First-principles data

InAs(100) covered by FePt(001) by r²SCAN+rVV10 with HSE06 band edges (remark: this method failed a lab check: a barrier's change between two metals on one substrate) → electron barrier -0.0777 eV, hole barrier 0.368 eV
TiGa₃(001)/TbN(100) interface by r²SCAN+rVV10 → shortest distance across 1.95 Å, interface dipole 1.44 eV
P-6m2 WC(10-10) on P212121 As2O5(100) by r²SCAN+rVV10 (remark: this method failed a lab check: work of separation) → work of separation 1.58 J/m²
cobalt (Co) (#225) by r2SCAN meta-GGA → bulk modulus 212 GPa [lab value: bulk modulus = 187 GPa (fcc)]
As(0001) contact to ML ZrSe₂ by r²SCAN+rVV10 with HSE06 band edges (remark: this method failed a lab check: a barrier's change between two contacts, against spectra) → electron barrier 0.236 eV, hole barrier 0.806 eV
AuSn₄(110)/Zr₃GeO₈(101) interface by r²SCAN+rVV10 → shortest distance across 2.23 Å, interface dipole 0.918 eV
Fd-3m TiW(100) [bcc (100)] on P4/mbm KAlF4(001) by r²SCAN+rVV10 with HSE06 band edges (remark: this method failed a lab check: a barrier's change between two metals on one substrate) → electron barrier 4.50 eV, hole barrier 5.20 eV
GaS/WSeS heterobilayer by r²SCAN+rVV10 → binding energy 15.0 meV/Å², spacing 3.42 Å, interface dipole -0.0484 eV